Computed values

Within r2SCAN with HSE06 band edges, the point defect F_{O} in rutile HfO2 (in the growth that favours it most) is found to have a formation energy (E_F = E_g/2) of -1.31 eV. A (10-11) slab of C14 NdRe2 (top layer half a layer of Re, then NdRe) was studied in r²SCAN, where its outward relaxation of surface Re atoms relative to the slab center equals -0.30 Å. A (010) slab of triclinic BaTi8O16 (P-1, #2) (top layer half a layer of Ba, then 2 O, from the bulk band edges) was studied in HSE, where its ionization potential (IP) equals 3.92 eV. Within r2SCAN with HSE06 band edges, the point defect Al_{Ge} in monoclinic Ge5Si11 (Cm, #8) (site 2a at 0.87 0 0.06) is found to have an acceptor ionization energy (0/-1) of 0.02 eV and a (0/-1) level's depth below the conduction band minimum of 1.03 eV. Experiment gives Si (Fd-3m) an ionisation energy of 5.3 eV (single crystal, (110) face, clean reconstructed surface). Within r²SCAN, a (110) slab of clathrate-I Si (top layer 2 Si, then 2 Si, Si and Si, from the bulk band edges) is found to have an ionization potential (IP) of 5.35 eV. Within r²SCAN, the (101) surface of HfCuSiAs (P4/nmm) (ending in As over CuSi) is found to have a work function Φ of 4.98 eV. Within DD-RSH-CAM, the point defect Lu_{i} in orthorhombic SrLu2O4 (Pnma, #62) is found to have a (+3/+1) level relative to the valence band maximum of 5.53 eV, a (+3/+1) level's depth below the conduction band minimum of 1.25 eV, a (+1/0) level relative to the valence band maximum of 5.71 eV and a donor ionization energy (+1/0) of 1.07 eV. Within r2SCAN+rVV10, Mg5O4(OH)2 (P-3m1) is found to have a monolayer thickness t (top to bottom atomic plane) of 13.69 Å, a monolayer strain on release from the crystal of 0.0 %, a layer-to-layer distance in the crystal of 14.55 Å and a distance of closest approach between atoms of different layers of 1.92 Å.